Compound & Case & Theory & Remark & Enthalpy at 298 K relative to the separated reactants [kJ/mol] \\
\hline
the reactant complex of the gas-phase oxygen transfer Mo(EtCp)2 + N2O → MoO(EtCp)2 + N2 & triplet & r²SCAN-D4//ωB97X-D3(BJ) & not checked against measurements & -7.8 \\
the reactant complex of the gas-phase ligand exchange In(CH3)2F + Al(CH3)3 → In(CH3)3 + Al(CH3)2F & singlet & PW6B95-D3(BJ)//ωB97X-D3(BJ) & not checked against measurements & -37.0 \\
pre-reaction complex of the gas-phase ligand exchange Hf(CH$_3$O)$_4$ + Zn(C$_2$H$_5$)$_2$ → Hf(C$_2$H$_5$)(CH$_3$O)$_3$ + Zn(C$_2$H$_5$)(CH$_3$O) & singlet state & PBE0-D3(BJ)//ωB97X-D3(BJ) & not checked against measurements & -34.7 \\
reactant complex of the gas-phase abstraction Ir(EtCp)(CO)2 + H → Ir(cyclo[C(CH2CH2)CHCHCHCH])(CO)2 + H2 & in the doublet electronic state & r²SCAN-D4//ωB97X-D3(BJ) & not checked against measurements & -121.3 \\
intermediate of the gas-phase ligand exchange ScCp2Cl + Zn(C2H5)2 → Sc(C2H5)Cp2 + Zn(C2H5)Cl & singlet state, off-pathway, with both old and new bonds present & r²SCAN-D4//ωB97X-D3(BJ) & not checked against measurements & -77.0 \\
pre-reaction complex of the gas-phase insertion InF$_3$ + SiHCl → In(SiHClF)F$_2$ & singlet state & ωB97M-V//ωB97X-D3(BJ) & not checked against measurements & -171.1 \\
reactant complex (RC) of the protolysis MoO$_2$(OH)Cl(g) + H$_2$O(g) → MoO$_2$(OH)$_2$(g) + HCl(g) & singlet state & ωB97M-V//ωB97X-D3(BJ) & not checked against measurements & -36.7 \\
initial complex [Sc(N(CH$_3$)$_2$)3, Cl] of the gas-phase abstraction channel giving Sc(CH$_3$NCH$_2$)(N(CH$_3$)$_2$)2 + HCl & in the doublet electronic state & r²SCAN-D4//ωB97X-D3(BJ) & not checked against measurements & -346.8 \\
product complex of the gas-phase protolysis Rh(acac)(cod) + (CH3)3CNH2 → Rh((CH3)3CNH)(cod) + Hacac & singlet; Hacac: acetylacetone (enol), acac: acetylacetonate, cod: 1,5-cyclooctadiene & r²SCAN-D4//ωB97X-D3(BJ) & not checked against measurements & 99.2 \\
reactant complex of the gas-phase abstraction Ni(dmap)2 + CH3 → Ni(CH3N(CH3)CHCH(CH3)O)(dmap) + CH4 & doublet; dmap: 1-dimethylamino-2-propoxide & r²SCAN-D4//ωB97X-D3(BJ) & not checked against measurements & -9.5 \\
product complex of the gas-phase abstraction TaH3Cp2 + Cl → TaH2Cp2 + HCl & in the doublet electronic state & r²SCAN-D4//ωB97X-D3(BJ) & not checked against measurements; strong spin-orbit coupling is left out & -205.2 \\
post-reaction complex of the ligand exchange HfCl$_4$ + In(CH$_3$)$_3$ → Hf(CH$_3$)Cl$_3$ + In(CH$_3$)$_2$Cl in the gas phase & singlet state & PBE0-D3(BJ)//ωB97X-D3(BJ) & not checked against measurements & -70.9 \\
reactant complex (RC) of the protolysis W(NH$_2$)$_2$F$_4$(g) + NH$_3$(g) → W(NH$_2$)$_3$F$_3$(g) + HF(g) & singlet state & PBE0-D3(BJ)//ωB97X-D3(BJ) & not checked against measurements & -55.1 \\
product-side complex in the gas-phase protolytic ligand exchange GaF$_3$ + HBr → GaBrF$_2$ + HF & singlet state & r²SCAN-D4//ωB97X-D3(BJ) & not checked against measurements & -98.0 \\
the product complex of the gas-phase ligand exchange BBr3 + AlI3 → BBr2I + AlBrI2 & singlet & ωB97M-V//ωB97X-D3(BJ) & not checked against measurements & -26.9 \\
gas-phase NbCl$_5$ + GeH$_3$ abstraction product complex before separation into NbCl$_4$ and GeH$_3$Cl & in the doublet electronic state & r²SCAN-D4//ωB97X-D3(BJ) & not checked against measurements & -117.7 \\
pre-reaction complex of the gas-phase ligand exchange GaH(CH$_3$)$_2$ + BH$_3$ → GaH$_2$(CH$_3$) + BH$_2$CH$_3$ & singlet state & PW6B95-D3(BJ)//ωB97X-D3(BJ) & not checked against measurements & -155.1 \\
pre-reaction complex of the gas-phase ligand exchange RhF$_6$ + Zn(C$_2$H$_5$)$_2$ → Rh(C$_2$H$_5$)F$_5$ + Zn(C$_2$H$_5$)F & spin-3/2 state & ωB97M-V//ωB97X-D3(BJ) & not checked against measurements & -436.2 \\
reactant complex of the gas-phase ligand exchange MoCp2Cl2 + AlH3 → MoHCpCl2 + AlH2Cp & singlet state & PW6B95-D3(BJ)//ωB97X-D3(BJ) & not checked against measurements & -115.2 \\
product complex of the gas-phase ligand exchange Ru(acac)3 + BH3 → RuH(acac)2 + BH2OC(CH3)(CHC(CH3)(O)) & doublet; acac: acetylacetonate & ωB97M-V//ωB97X-D3(BJ) & not checked against measurements & -117.6 \\
intermediate of the proton-transfer (protolysis) reaction Mo(CH$_2$CHCH$_2$)$_4$ + HCl → Mo(CH$_2$CHCH$_2$)$_3$Cl + CH$_3$CHCH$_2$ in the gas phase & singlet state, with the old Mo-C and the new H-C as its only reacting bonds & PW6B95-D3(BJ)//ωB97X-D3(BJ) & not checked against measurements & 56.6 \\
reactant complex (RC) of the protolysis HfF$_4$(g) + CH$_3$CH$_2$OH(g) → Hf(CH$_3$CH$_2$O)F$_3$(g) + HF(g) & singlet state & PBE0-D3(BJ)//ωB97X-D3(BJ) & not checked against measurements & -85.6 \\
the reactant complex of the gas-phase ligand exchange Cu(iPr-amd) + SiH2I2 → CuI + SiH2IN(C(CH3)(NCH(CH3)2))(CH(CH3)2) & singlet; iPr-amd: N,N'-diisopropylacetamidinate & ωB97M-V//ωB97X-D3(BJ) & not checked against measurements & -93.6 \\
reactant complex of the gas-phase abstraction Al(CH3CH(CH3)O)(CH3)2 + F → Al(CH3CH(CH2)O)(CH3)2 + HF & in the doublet electronic state & PW6B95-D3(BJ)//ωB97X-D3(BJ) & not checked against measurements & -349.6 \\